DFT results

[DFT (PBEsol)] Cu2GaAl2 (P3m1), (11-20)-oriented surface, 8.2 Å thick film: surface formation energy = 1.02 J/m²
[PBE+D3(BJ)] Cd2ZnSe3 (I-4m2), (100) surface, 8.5 Å film (remark: doubtful: it includes the strain energy of another functional's geometry): surface formation energy = 0.50 J/m²
[SevenNet-l3i5 (machine-learned potential)] Th2CeO6 (Immm), (001)-oriented surface, 11.7 Å thick film: surface formation energy = 1.14 J/m²
[r2SCAN meta-GGA] SnSb (I-4m2), (100) surface, 8.9 Å film (remark: doubtful: it includes the strain energy of another functional's geometry): surface formation energy = 0.33 J/m²
[WC] CaHgF2I2 (R-3m), (11-20)-oriented surface, 5.9 Å thick film: surface formation energy = 0.29 J/m²
[r2SCAN meta-GGA] orthorhombic silver aluminium oxide, (010)-oriented surface, 3.4 Å thick film: surface formation energy = 1.47 J/m²
[rigid-ion Morse (force field)] Al2Si2O7 (C2/c), (001) surface, 13.2 Å film: surface formation energy = 2.39 J/m²
[DFT (PBE)] MnCo (P-6m2), (11-20)-oriented surface, 6.1 Å thick film (remark: doubtful: it includes the strain energy of another functional's geometry): surface formation energy = 3.38 J/m²
[DFT (PBEsol)] L21 Ru2FeSn, (110)-oriented surface, 6.5 Å thick film: surface formation energy = 2.05 J/m²
[MACE-MPA-0 (machine-learned potential)] Si3C2Ge (Imm2), (100) surface, 8.0 Å film: surface formation energy = 1.30 J/m²
[DFT (PBEsol)] GeSiO4 (Pmn2_1), (100)-oriented surface, 4.2 Å thick film: surface formation energy = 2.32 J/m²
[MS2] L12 LiAu3, (111)-oriented surface, 9.2 Å thick film (remark: doubtful: it includes the strain energy of another functional's geometry): surface formation energy = 1.05 J/m²
[non-SCC DFTB+LJ (tight binding)] w-BN (P63mc), (11-20) surface, 10.2 Å film: surface formation energy = 1.48 J/m²
[SevenNet-l3i5 (machine-learned potential)] L12 PdCu3 (Pm-3m), (111)-oriented surface, 8.6 Å thick film: surface formation energy = 1.20 J/m²
[r2SCAN+rVV10] Mg4CdS5 (I-4m2), (100)-oriented surface, 6.0 Å thick film (remark: doubtful: it includes the strain energy of another functional's geometry): surface formation energy = 0.75 J/m²
[DFT (PBE)] NbWCr2N2 (P4mm), (110)-oriented surface, 4.2 Å thick film (remark: doubtful): surface formation energy = 1.87 J/m²
[EAM (force field)] Al2Ti (Fm-3m), (111)-oriented surface, 14.2 Å thick film (remark: doubtful: the cells may differ in a second way, such as a distortion that only some of them made, so their differences needn't come from the stated change): surface formation energy = -0.88 J/m²
[DFT (PBEsol)] GaAl2P3 (Imm2), (010)-oriented surface, 17.4 Å thick film: surface formation energy = 1.03 J/m²
[r2SCAN meta-GGA] Sr4CuCoN4 (C2/m), (100) surface, 12.4 Å film: surface formation energy = 0.71 J/m²
[DFT (PBEsol)] m-zirconium(IV) oxide, (001)-oriented surface, 7.8 Å thick film: surface formation energy = 1.46 J/m² [experiment: ZrO2 (monoclinic, P21/c): mean surface energy 3.4 J/m² (surface enthalpy, anhydrous surface, averaged over facets, calorimetry on nanoparticles)]
[DFT-LDA] MnP-type platinum monosilicide, (010)-oriented surface, 5.4 Å thick film (remark: doubtful: it includes the strain energy of another functional's geometry): surface formation energy = 1.72 J/m²
[PET-MAD-S 1.6 (machine-learned potential)] AuCuSn2 (P-3m1), (10-10) surface, 11.2 Å film: surface formation energy = 0.80 J/m²
[PET-OMat-S (machine-learned potential)] InGaAl2N4 (I-4), (100)-oriented surface, 11.4 Å thick film: surface formation energy = 2.40 J/m²
[PET-OMat-S (machine-learned potential)] Zr3C2N (P6_322), (10-10)-oriented surface, 14.6 Å thick film: surface formation energy = 2.29 J/m²
[PET-OMat-S (machine-learned potential)] rock-salt lead monoselenide, (001)-oriented surface, 9.2 Å thick film: surface formation energy = 0.21 J/m²
[PET-OMAD-S (machine-learned potential)] NaYBi (I4/mmm), (100)-oriented surface, 9.6 Å thick film: surface formation energy = 0.59 J/m²
[DFT-LDA] CuAl5 (Cmmm), (100) surface, 5.9 Å film (remark: doubtful: it includes the strain energy of another functional's geometry): surface formation energy = 1.30 J/m²
[DFT (PBEsol)] GaAlO3 (R-3), (0001)-oriented surface, 13.4 Å thick film (remark: doubtful: it includes the strain energy of another functional's geometry): surface formation energy = 1.39 J/m²
[DFT (PBEsol)] MgWO4 (magnesium wolframate) (I4_1/amd), (110)-oriented surface, 9.5 Å thick film: surface formation energy = 0.54 J/m²
[DFT (PBEsol)] hexagonal dicerium trioxide, (0001)-oriented surface, 5.9 Å thick film: surface formation energy = 0.81 J/m²
[vdW-DF-cx] rock-salt NaCl (Fm-3m), (001) surface, 14.0 Å film: surface formation energy = 0.30 J/m² [experiment: surface energy 0.3 J/m² ((001) face, extrapolated to 0 K, cleavage or contact angle)]
[DFT (PBEsol)] β-trisilicon tetranitride, (0001)-oriented surface, 7.3 Å thick film (remark: doubtful: it includes the strain energy of another functional's geometry): surface formation energy = 2.89 J/m² [experiment: Si3N4 (phase not stated): mean surface energy 1.8 J/m² (clean powder surface)]